First-principles data

Calculations on gaseous Hf(NMe2)3(OH)⁺ (doublet, cation of: tris(dimethylamido)(hydroxo)hafnium) with ωB97X-D3(BJ) yield a largest N-Hf-O angle of 119 degrees.